Computed values

DFT (PBEsol) run on SnMg2Te2Se2 (P2), at 6 gigapascals finished: lowest q = 0 optical phonon frequency ν_opt (minus sign if imaginary) = 40.77 cm⁻¹